DFT results

With r2SCAN+rVV10, we obtain for wurtzite ZnO with S on 8.33% of the anion sites (stress-free, Zn48O44S4 cell) a mean Born effective charge of Zn (perpendicular to c) of 2.09 e, a mean Born effective charge of Zn (along c) of 2.16 e, a mean Born effective charge of O (perpendicular to c) of -2.14 e, a mean Born effective charge of O (along c) of -2.19 e, a mean Born effective charge of S (perpendicular to c) of -1.49 e and a mean Born effective charge of S (along c) of -1.86 e.